With r2SCAN with spin–orbit coupling, we obtain for Sn2SiS4 [P21/c] a r2SCAN+SOC band gap of 2.10 eV. Experimentally, it has a band gap of 2.0 eV (monoclinic). With r2SCAN shifted to the HSE06 gap, we obtain for monoclinic LiCuHfSe3 [P21/m] a refractive index in the long-wavelength limit of 2.86, a high-frequency relative permittivity of 8.20, a n at 589 nm of 3.37, a Δn(λ → ∞) of 0.293, an optical birefringence at 589 nm of 0.664 and a direct-transition absorption onset at α = 1 × 10⁴ cm⁻¹ of 1.69 eV. Calculations on monoclinic Sr2Rh3As2 [C2/m] with r2SCAN yield an absorptive part ε2 of the interband dielectric function averaged from 800 to 2500 nm of 25. With r2SCAN, we obtain for orthorhombic AgCuCdCl4 [Imma] an enthalpy of formation of -0.9 eV atom⁻¹.